Computed values

According to B3LYP-D4/C-PCM with 12 explicit outer waters, Ga(H<sub>2</sub>PO<sub>4</sub>)(OH)(H<sub>2</sub>O)<sub>4</sub>⁺ (aq) (octahedral, singlet, ligand bound by 1 phosphoryl O, protonated at phosphoryl O ×2; ligand, in any protonation state: phosphate) has a mean bond length from Ga to the ligand's phosphoryl O of 1.925 Å, a mean bond length from Ga to hydroxide of 1.912 Å, a mean bond length from Ga to water of 2.050 Å, a number of hydrogen bonds donated to the outer waters of 9 and a number of hydrogen bonds accepted from the outer waters of 5.